Calculated properties

Q: What does DFT-HSE06 give for the P–P complex (P$_\text{Si}$–P$_\text{Si}$) in zinc-blende Si$_{0.5}$Ge$_{0.5}$ (alloy with ordered site occupancy) (remark: P_Si–P_Si(+2) can rearrange into a lower defect; P_Si–P_Si can rearrange into a lower defect; P_Si(+1) can rearrange into a lower defect)?
A: The pair binding energy (P$_\text{Si}^{+}$ + P$_\text{Si}^{+}$ → (P$_\text{Si}$–P$_\text{Si}$)$^{2+}$, energy released on pairing) is -0.29 eV.

Task: estimate the DFT-HSE06 result for the Mg–C complex (Mg$_\text{Si}$–C$_\text{O}$) in α-quartz SiO$_2$.
Answer: pair binding energy (C$_\text{O}^{0}$ + Mg$_\text{Si}^{-}$ → (C$_\text{O}$–Mg$_\text{Si}$)$^{-}$, energy released on pairing) 1.99 eV and pair binding energy (C$_\text{O}^{0}$ + Mg$_\text{Si}^{2-}$ → (C$_\text{O}$–Mg$_\text{Si}$)$^{2-}$, energy released on pairing) -0.59 eV

Q: What does DFT-HSE06 give for La on Al's site next to Y on Al's site in alpha-Al2O3 (R-3c)?
A: The pair binding energy (p-type limit, E$_F$ = E$_v$, energy released on pairing) is 0.01 eV, the pair binding energy (E$_F$ = E$_v$ + E$_g$/2, energy released on pairing) is 0.16 eV and the pair binding energy (neutral defects, energy released on pairing) is 0.16 eV.

Task: estimate the DFT-HSE06 result for Al on Hf's site next to Ta on Hf's site in HfO2 (Pca21) (remark: some electrons of Al_Hf–Ta_Hf(-3) may be the host's own).
Answer: pair binding energy (Al$_\text{Hf}^{-}$ + Ta$_\text{Hf}^{2-}$ → (Al$_\text{Hf}$–Ta$_\text{Hf}$)$^{3-}$, energy released on pairing) -0.04 eV

Q: What does DFT-r2SCAN give for Be on Si's site next to F on C's site in 4H-SiC (P63mc)?
A: The pair binding energy (Be$_\text{Si}^{2-}$ + F$_\text{C}^{3+}$ → (Be$_\text{Si}$–F$_\text{C}$)$^{+}$, energy released on pairing) is 4.38 eV and the pair binding energy (Be$_\text{Si}^{2-}$ + F$_\text{C}^{+}$ → (Be$_\text{Si}$–F$_\text{C}$)$^{-}$, energy released on pairing) is 2.66 eV.

Q: What does DFT-HSE06 give for Hf on Ga's site next to Hf on Ga's site in β-Ga2O3 (C2/m)?
A: The pair binding energy (Fermi level at the host's own trapped hole's level, energy released on pairing) is -0.32 eV, the pair binding energy (E$_F$ = E$_v$ + E$_g$/2, energy released on pairing) is -0.32 eV, the pair binding energy (n-type limit, E$_F$ = E$_c$, energy released on pairing) is -0.32 eV and the pair binding energy (neutral defects, energy released on pairing) is -0.32 eV.

Task: estimate the DFT-r2SCAN result for the Si–Si complex (Si$_\text{C}$–Si$_\text{C}$) in cubic diamond (C).
Answer: pair binding energy (Si$_\text{C}^{0}$ + Si$_\text{C}^{0}$ → (Si$_\text{C}$–Si$_\text{C}$)$^{0}$, energy released on pairing) -3.01 eV

Q: What does PBE0 give for F on O's site next to F on O's site in cubic Y2O3 (Ia-3)?
A: The pair binding energy (F$_\text{O}^{+}$ + F$_\text{O}^{+}$ → (F$_\text{O}$–F$_\text{O}$)$^{2+}$, energy released on pairing) is -0.28 eV, the pair binding energy (F$_\text{O}^{0}$ + F$_\text{O}^{0}$ → (F$_\text{O}$–F$_\text{O}$)$^{0}$, energy released on pairing) is 0.51 eV, the pair binding energy (F$_\text{O}^{-}$ + F$_\text{O}^{0}$ → (F$_\text{O}$–F$_\text{O}$)$^{-}$, energy released on pairing) is 0.37 eV and the pair binding energy (F$_\text{O}^{-}$ + F$_\text{O}^{-}$ → (F$_\text{O}$–F$_\text{O}$)$^{2-}$, energy released on pairing) is -0.15 eV.

Q: What does PBE0 give for the vacancy–Zn complex (V$_\text{In}$–Zn$_\text{In}$) in bixbyite In$_2$O$_3$ (remark: the host may rearrange around Zn_In–v_In(+1); the host may rearrange around v_In(+1))?
A: The pair binding energy (Zn$_\text{In}^{0}$ + V$_\text{In}^{+}$ → (Zn$_\text{In}$–V$_\text{In}$)$^{+}$, energy released on pairing) is 1.30 eV.

Q: What does DFT-HSE06 give for the Zr–Y complex (Zr$_\text{Al}$–Y$_\text{Al}$) in wurtzite AlN?
A: The pair binding energy (p-type limit, E$_F$ = E$_v$, energy released on pairing) is -0.12 eV, the pair binding energy (E$_F$ = E$_v$ + E$_g$/2, energy released on pairing) is 0.00 eV, the pair binding energy (n-type limit, E$_F$ = E$_c$, energy released on pairing) is 0.54 eV and the pair binding energy (neutral defects, energy released on pairing) is 0.25 eV.

Task: estimate the DFT-r2SCAN result for Ge on Zr's site next to Sr on Zr's site in monoclinic ZrO2 (P21/c) (remark: the host may rearrange around Ge_Zr–Sr_Zr(+1); a lower state of Ge_Zr–Sr_Zr(+1) may be missing; the host may rearrange around Sr_Zr(0)).
Answer: pair binding energy (Ge$_\text{Zr}^{+}$ + Sr$_\text{Zr}^{0}$ → (Ge$_\text{Zr}$–Sr$_\text{Zr}$)$^{+}$, energy released on pairing) 1.12 eV

Task: estimate the DFT-HSE06 result for Li on Ga's site next to Mg on Ga's site in wurtzite GaN (P63mc).
Answer: pair binding energy (E$_F$ = E$_v$ + E$_g$/2, energy released on pairing) -0.62 eV and pair binding energy (n-type limit, E$_F$ = E$_c$, energy released on pairing) -1.00 eV

Task: estimate the DFT-HSE06 result for the O–In complex (O$_\text{As}$–In$_\text{Ga}$) in zinc-blende GaAs (No. 216) (remark: the host may rearrange around O_As(-1)).
Answer: pair binding energy (In$_\text{Ga}^{0}$ + O$_\text{As}^{-}$ → (In$_\text{Ga}$–O$_\text{As}$)$^{-}$, energy released on pairing) 0.54 eV

Task: estimate the DFT-HSE06 result for the W–La complex (W$_\text{Hf}$–La$_\text{Zr}$) in ordered Hf$_{0.5}$Zr$_{0.5}$O$_2$ (No. 7) (alloy with ordered site occupancy).
Answer: pair binding energy (E$_F$ = E$_v$ + E$_g$/2, energy released on pairing) 0.62 eV and pair binding energy (neutral defects, energy released on pairing) 3.18 eV

Task: estimate the DFT-HSE06 result for the Si–Ga complex (Si$_\text{Ge}$–Ga$_\text{Ge}$) in diamond-cubic Ge (No. 227).
Answer: pair binding energy (Ga$_\text{Ge}^{-}$ + Si$_\text{Ge}^{0}$ → (Ga$_\text{Ge}$–Si$_\text{Ge}$)$^{-}$, energy released on pairing) -0.02 eV

Task: estimate the DFT-r2SCAN result for the vacancy–In complex (V$_\text{O}$–In$_\text{Zn}$) in zincite (ZnO).
Answer: pair binding energy (In$_\text{Zn}^{+}$ + V$_\text{O}^{2+}$ → (In$_\text{Zn}$–V$_\text{O}$)$^{3+}$, energy released on pairing) -1.24 eV and pair binding energy (In$_\text{Zn}^{+}$ + V$_\text{O}^{0}$ → (In$_\text{Zn}$–V$_\text{O}$)$^{+}$, energy released on pairing) 0.49 eV

Q: What does DFT-HSE06 give for the Nb–F complex (Nb$_\text{Ti}$–F$_\text{O}$) in rutile TiO$_2$ (No. 136) (remark: sensitive to the host's soft mode)?
A: The pair binding energy (Fermi level at the host's own trapped hole's level, energy released on pairing) is -0.17 eV, the pair binding energy (E$_F$ = E$_v$ + E$_g$/2, energy released on pairing) is -0.17 eV, the pair binding energy (Fermi level at the host's own trapped electron's level, energy released on pairing) is -0.13 eV and the pair binding energy (neutral defects, energy released on pairing) is -0.13 eV.

Task: estimate the DFT-HSE06 result for the C–C complex (C$_\text{N}$–C$_\text{N}$) in hexagonal BN.
Answer: pair binding energy (p-type limit, E$_F$ = E$_v$, energy released on pairing) 0.04 eV, pair binding energy (E$_F$ = E$_v$ + E$_g$/2, energy released on pairing) -0.19 eV, pair binding energy (n-type limit, E$_F$ = E$_c$, energy released on pairing) -1.23 eV and pair binding energy (neutral defects, energy released on pairing) -0.15 eV

Q: What does DFT-HSE06 give for the O–C complex (O$_\text{i}$–C$_\text{Si}$) in β-Si$_3$N$_4$ (remark: C_Si–O_i can rearrange into a lower defect; the host may rearrange around O_i(-2))?
A: The pair binding energy (C$_\text{Si}^{0}$ + O$_\text{i}^{2-}$ → (C$_\text{Si}$–O$_\text{i}$)$^{2-}$, energy released on pairing) is 1.15 eV.

Task: estimate the DFT-HSE06 result for P on In's site next to a vacancy of In in zinc-blende InP (F-43m) (remark: P_In–v_In can rearrange into a lower defect; v_In can rearrange into a lower defect).
Answer: pair binding energy (P$_\text{In}^{2+}$ + V$_\text{In}^{2-}$ → (P$_\text{In}$–V$_\text{In}$)$^{0}$, energy released on pairing) 1.47 eV and pair binding energy (P$_\text{In}^{2+}$ + V$_\text{In}^{3-}$ → (P$_\text{In}$–V$_\text{In}$)$^{-}$, energy released on pairing) 1.88 eV

Q: What does DFT-r2SCAN give for the N–N complex (N$_\text{O}$–N$_\text{O}$) in C-type Sc$_2$O$_3$?
A: The pair binding energy (N$_\text{O}^{+}$ + N$_\text{O}^{2+}$ → (N$_\text{O}$–N$_\text{O}$)$^{3+}$, energy released on pairing) is 3.85 eV, the pair binding energy (N$_\text{O}^{0}$ + N$_\text{O}^{2+}$ → (N$_\text{O}$–N$_\text{O}$)$^{2+}$, energy released on pairing) is 3.83 eV, the pair binding energy (N$_\text{O}^{0}$ + N$_\text{O}^{+}$ → (N$_\text{O}$–N$_\text{O}$)$^{+}$, energy released on pairing) is 2.92 eV and the pair binding energy (N$_\text{O}^{-}$ + N$_\text{O}^{-}$ → (N$_\text{O}$–N$_\text{O}$)$^{2-}$, energy released on pairing) is -0.26 eV.

Q: What does DFT-HSE06 give for Si on Ga's site next to Si on Ga's site in CuAu-I ordered InGaAs2 (P-4m2) (an ordered alloy) (remark: Si_Ga–Si_Ga(+2) can rearrange into a lower defect)?
A: The pair binding energy (Si$_\text{Ga}^{+}$ + Si$_\text{Ga}^{+}$ → (Si$_\text{Ga}$–Si$_\text{Ga}$)$^{2+}$, energy released on pairing) is -0.30 eV.